{"formula": "Cu₄CdZnSn₂S₈", "sg": "No. 111", "case": "antimony-on-tin substitution, Wyckoff position 1d (0.5, 0.5, 0)", "xc": "r2SCAN with HSE06 band edges", "zero-phonon line for hole capture in charge state 0 [eV]": 0.69, "E_rel (h⁺ capture at q = 0) [eV]": 0.16, "average vibrational quantum for hole capture by a center of charge 0 [meV]": 28, "HR factor S, lower limit (h⁺ capture, charge state 0)": 5.5, "classical hole capture barrier from the configuration coordinate diagram (initial charge 0) [eV]": 0.46, "luminescence band maximum for radiative capture of a hole by the defect with charge 0 [eV]": 0.54}
{"formula": "In₂O(PO₄)", "sg": "No. 2", "case": "oxygen vacancy, 2i site at (0.26, 0.99, 0.04)", "xc": "r2SCAN with HSE06 band edges", "remark": "further charges may be stable", "zero-phonon line for hole capture in charge state 0 [eV]": 1.75, "E_rel (h⁺ capture at q = 0) [eV]": 1.16, "average vibrational quantum for hole capture by a center of charge 0 [meV]": 36, "HR factor S, lower limit (h⁺ capture, charge state 0)": 32.2, "classical hole capture barrier from the configuration coordinate diagram (initial charge 0) [eV]": 0.08}
{"formula": "As₂SeS₂", "sg": "No. 14", "case": "antisite selenium on the arsenic sublattice, Wyckoff 4e, x = 0.05, y = 0.13, z = 0.28", "xc": "r2SCAN+rVV10 with HSE06 band edges", "zero-phonon line for hole capture in charge state 0 [eV]": 1.02, "E_rel (h⁺ capture at q = 0) [eV]": 0.62, "average vibrational quantum for hole capture by a center of charge 0 [meV]": 11, "HR factor S, lower limit (h⁺ capture, charge state 0)": 54.6, "classical hole capture barrier from the configuration coordinate diagram (initial charge 0) [eV]": 0.06}
{"formula": "β-AgVO3", "sg": "Cm", "case": "Sr on Ag's site, site 2a at 0.3 0 0.91", "xc": "r2SCAN with HSE06 band edges", "remark": "further charges may be stable", "zero-phonon line for hole capture in charge state 0 [eV]": 2.45, "E_rel (h⁺ capture at q = 0) [eV]": 0.31, "average vibrational quantum for hole capture by a center of charge 0 [meV]": 75, "HR factor S, lower limit (h⁺ capture, charge state 0)": 4.2, "classical hole capture barrier from the configuration coordinate diagram (initial charge 0) [eV]": 3.64, "luminescence band maximum for radiative capture of a hole by the defect with charge 0 [eV]": 2.14}